Compound, Case, Method, Remark, Core-level Cl 2p3/2 binding-energy shift (relative to Cl bonded to Mo in gaseous MoOCl4) [eV], Final-state (screening) part of the Cl 2p3/2 shift (relative to Cl bonded to Mo in gaseous MoOCl4) [eV]
bare (-111) surface of monoclinic HfO2, "Cl atom (bonded to Mo; 4.0 Å above the adsorbate-free surface's top heavy atom) of intact adsorbed MoOCl4, coverage 0.76 × 10¹⁴ cm⁻²", r²SCAN ΔSCF on r²SCAN+rVV10 geometries, "not checked against measurements; less sure, as electrons probably drifted into a level that the hole pulls down", -1.99, -1.15